Computed values

formula, case, theory, remark, quadrupole coupling C_Q of ¹⁷O [MHz]
a-InZnO (In:Zn = 1:1), "O atom (bonded to 2 In and 2 Zn; 2.76 Å from the defect) at interstitial H (charge -1; as H on metal; nearest metals Zn at 1.7 Å, Zn at 1.8 Å, Zn at 2.8 Å, Zn at 3.1 Å and In at 3.5 Å)", LAK on r²SCAN geometries, such values missed their lab check; a learned potential made the glass; usually not the lowest form at this charge, 1.24
In2O3 with an amorphous structure, "O atom (bonded to 4 In; 3.87 Å from the defect) at interstitial H (charge -1; as a hydroxyl; nearest metals In at 2.6 Å, In at 2.7 Å, In at 2.8 Å, In at 3.5 Å and In at 3.6 Å)", HSE06 on r²SCAN geometries, "such values missed their lab check; a learned potential made the glass; the structure isn't a minimum in HSE06; it may ionize in a larger cell; metals trap two of the electrons, and in HSE06 such forms are almost never as stable as charge +1; includes a lasting rearrangement of the glass", 2.65